DFT results

Calculations on Pt_Cu in Ca3Cu4Ga4 [I-43m] (1 in 16) with r2SCAN meta-GGA yield a substitution energy of -1.57 eV.
Calculations on Sb_Te (site 1 of 4) in WSTe [P1] (1 in 8) with rVV10 (remark: doubtful: it relaxed to a cell whose proportions differ from the given one's by over 8%) yield a substitution energy of 0.92 eV.
Calculations on As_Cr in TiCr2 [Fd-3m] (1 in 16) with DFT-LDA (remark: doubtful: it includes the strain energy of another functional's geometry) yield a substitution energy of -1.10 eV.
Calculations on P_As in In2Ga5As2Sb5 [Imm2] (1 in 4) with AM05 (remark: doubtful: it includes the strain energy of another functional's geometry) yield a substitution energy of 0.11 eV.
With r2SCAN meta-GGA, we obtain for K_Ra in RaAl2Te4 [I422] (1 in 4) a substitution energy of 2.78 eV.
With DFT-LDA, we obtain for Zn_Al in PdAl [P213] (1 in 16) (remark: doubtful: it includes the strain energy of another functional's geometry) a substitution energy of 0.84 eV.
Calculations on Cu_Ag in Mg13Ag2 [P-1] (1 in 6) with r2SCAN meta-GGA yield a substitution energy of 0.41 eV.
Calculations on Al substituting for Si (4-fold site) in a sheet of Si2Te3 (1 in 16) with DFT (PBEsol) yield a substitution energy of -0.28 eV.
Calculations on Si substituting for Sb in Ba2Mg4Sn3Sb [P-4m2] (1 in 4) with BEEF-vdW (remark: doubtful: it includes the strain energy of another functional's geometry) yield a substitution energy of 0.99 eV.
With HSE06 hybrid DFT, we obtain for P_Si (site 3 of 4) in Ge5Si2 [Cm] (1 in 12) (remark: doubtful: it includes the strain energy of another functional's geometry) a substitution energy of 0.74 eV.
Calculations on Sn_In in La2InBi5 [Cmmm] (1 in 4) with r2SCAN meta-GGA yield a substitution energy of 0.12 eV.
Calculations on Sr_Ca in CaCu3S3 [R-3] (1 in 8) with r2SCAN meta-GGA yield a substitution energy of 0.12 eV.
Calculations on Rb substituting for K in KHgC2N2I [Cmcm] (1 in 6) with DFT (PBEsol) yield a substitution energy of -0.08 eV.
With PBEsol+D3(BJ), we obtain for Se_P in NiAs-type AlP (1 in 18) (remark: doubtful: it includes the strain energy of another functional's geometry) a substitution energy of -0.77 eV.
Calculations on Ti_In (site 2 of 2) in In3Te4 [R-3m] (1 in 12) with rVV10 yield a substitution energy of -0.67 eV.
With MACE-MPA-0 (machine-learned potential), we obtain for Hg_Ag in AgTl2AsSe4 [P1] (1 in 4) a substitution energy of 0.09 eV.
With DFT-LDA, we obtain for Te_Se (site 1 of 4) in Zn3SSe2 [Cm] (1 in 12) (remark: doubtful: it includes the strain energy of another functional's geometry) a substitution energy of 0.81 eV.
With HSE06 hybrid DFT, we obtain for Ga_Sn in ordered Si0.5Sn0.5 [F-43m] (1 in 16) (remark: doubtful: it includes the strain energy of another functional's geometry) a substitution energy of 0.30 eV.
With DFT (PBEsol), we obtain for Ti substituting for V in VW2 [I4/mmm] (1 in 9) a substitution energy of 0.22 eV.
With r2SCAN+rVV10, we obtain for Au_Pd in BaCa3Pd [I4mm] (1 in 5) a substitution energy of -0.29 eV.
With HSE06 hybrid DFT, we obtain for P_B (3-fold site) in TaMn2B4 [Immm] (1 in 20) (remark: doubtful: it includes the strain energy of another functional's geometry) a substitution energy of 3.13 eV.
Calculations on Bi_Ge (next to 1 Ge and 4 Rh) in Y2IrRh3Ge4 [C222] (1 in 12) with HSE06 hybrid DFT (remark: doubtful: it includes the strain energy of another functional's geometry) yield a substitution energy of 1.96 eV.
With optB88-vdW, we obtain for Ta substituting for Sc (next to 2 Hf, 9 Sc and 1 Zr) in Sc8Hf2Zr [P-1] (1 in 24) (remark: doubtful: it includes the strain energy of another functional's geometry) a substitution energy of 0.44 eV.
With DFT-LDA, we obtain for In_Zn in AuCu2Zn [P4/mmm] (1 in 8) (remark: doubtful: it includes the strain energy of another functional's geometry) a substitution energy of 0.44 eV.